Q: What does the study of doping limits (r²SCAN, against HSE06's band edges) give for Ba3O4Pt (space group C2/m)?
A: The p-type doping limit above the VBM is -0.48 eV and the n-type doping limit below the conduction band minimum is 0.42 eV.

Task: estimate the the study of doping limits (r²SCAN, against HSE06's band edges) result for Ba5Sr7Sc2In2Ir4O24 (space group P2).
Answer: p-type doping limit above the VBM -1.24 eV and n-type doping limit below the conduction band minimum 2.07 eV

Q: What does the study of doping limits (r²SCAN+rVV10, against HSE06's band edges) give for OsSSb (space group P2_1/c)?
A: The p-type doping limit above the VBM is -0.53 eV, the n-type doping limit below the conduction band minimum is 0.08 eV and the max(n-type doping limit below CBM, p-type doping limit above VBM) is 0.08 eV.

Task: estimate the the study of doping limits (r²SCAN, against HSE06's band edges) result for pyrochlore Cd2O7Sb2.
Answer: p-type doping limit above the VBM 1.00 eV and n-type doping limit below the conduction band minimum -1.58 eV

Task: estimate the the study of doping limits (r²SCAN+rVV10, against HSE06's band edges) result for KTe2Y (space group R-3m).
Answer: p-type doping limit above the VBM -0.32 eV and n-type doping limit below the conduction band minimum -0.77 eV

Task: estimate the the study of doping limits (r²SCAN+rVV10, against HSE06's band edges) result for N2TiZn (space group Pmc2_1).
Answer: p-type doping limit above the VBM 1.24 eV, n-type doping limit below the conduction band minimum 1.05 eV and lower of the n-type and p-type doping limits 1.05 eV

Q: What does the study of doping limits (r²SCAN+rVV10, against HSE06's band edges) give for InSe (space group R-3m)?
A: The p-type doping limit above the VBM is 0.05 eV.

Q: What does the study of doping limits (r²SCAN+rVV10, against HSE06's band edges) give for Se2Si (space group P4_2/nmc)?
A: The p-type doping limit above the VBM is -1.50 eV and the n-type doping limit below the conduction band minimum is -0.40 eV.

Q: What does the study of doping limits (r²SCAN+rVV10, against HSE06's band edges) give for Sb2Se2Te (space group Pnma)?
A: The p-type doping limit above the VBM is -0.03 eV.

Task: estimate the the study of doping limits (r²SCAN+rVV10, against HSE06's band edges) result for O3PtSe (space group P2_1/m).
Answer: p-type doping limit above the VBM -0.69 eV and n-type doping limit below the conduction band minimum 1.45 eV

Q: What does the study of doping limits (r²SCAN+rVV10, against HSE06's band edges) give for Cd2GeN4Sn (space group Pc)?
A: The p-type doping limit above the VBM is 1.57 eV and the n-type doping limit below the conduction band minimum is -1.70 eV.

Q: What does the study of doping limits (r²SCAN, against HSE06's band edges) give for Ca2O7SrTi2 (space group Cmc2_1)?
A: The p-type doping limit above the VBM is 1.25 eV and the n-type doping limit below the conduction band minimum is -1.12 eV.

Q: What does the study of doping limits (r²SCAN, against HSE06's band edges) give for Cs2Ge3LiSb (space group P2_13)?
A: The p-type doping limit above the VBM is 0.53 eV, the n-type doping limit below the conduction band minimum is 0.81 eV and the lower of the n-type and p-type doping limits is 0.53 eV.

Task: estimate the the study of doping limits (r²SCAN+rVV10, against HSE06's band edges) result for AsOsSb (space group Pmn2_1).
Answer: p-type doping limit above the VBM -0.37 eV and n-type doping limit below the conduction band minimum -0.25 eV

Q: What does the study of doping limits (r²SCAN+rVV10, against HSE06's band edges) give for In2Se3 (space group R3m)?
A: The p-type doping limit above the VBM is 0.25 eV.

Q: What does the study of doping limits (r²SCAN+rVV10, against HSE06's band edges) give for IrSbZr (space group F-43m)?
A: The p-type doping limit above the VBM is -0.45 eV and the n-type doping limit below the conduction band minimum is 0.06 eV.

Q: What does the study of doping limits (r²SCAN+rVV10, against HSE06's band edges) give for In5NaSe10Tl4 (space group I4/mcm)?
A: The p-type doping limit above the VBM is -0.69 eV and the n-type doping limit below the conduction band minimum is 0.30 eV.

Task: estimate the the study of doping limits (r²SCAN+rVV10, against HSE06's band edges) result for In2SSe (space group R3m).
Answer: p-type doping limit above the VBM -0.12 eV and n-type doping limit below the conduction band minimum -0.66 eV

Q: What does the study of doping limits (r²SCAN, against HSE06's band edges) give for FeMoSn (space group F-43m)?
A: The p-type doping limit above the VBM is 0.30 eV and the n-type doping limit below the conduction band minimum is -0.40 eV.

Task: estimate the the study of doping limits (r²SCAN, against HSE06's band edges) result for LiNbO3-type O3SnZn (space group R3c).
Answer: p-type doping limit above the VBM 1.81 eV and n-type doping limit below the conduction band minimum -0.87 eV

Task: estimate the the study of doping limits (r²SCAN+rVV10, against HSE06's band edges) result for IrPSb (space group P2_1/c).
Answer: p-type doping limit above the VBM -0.96 eV and n-type doping limit below the conduction band minimum -0.60 eV

Task: estimate the the study of doping limits (r²SCAN, against HSE06's band edges) result for Bi4MgO9 (space group P2/c).
Answer: p-type doping limit above the VBM 1.58 eV

Task: estimate the the study of doping limits (r²SCAN+rVV10, against HSE06's band edges) result for MgPb3Se4 (space group R-3m).
Answer: p-type doping limit above the VBM -0.89 eV and n-type doping limit below the conduction band minimum 0.11 eV

Task: estimate the the study of doping limits (r²SCAN+rVV10, against HSE06's band edges) result for N18W (space group P-3).
Answer: p-type doping limit above the VBM 2.68 eV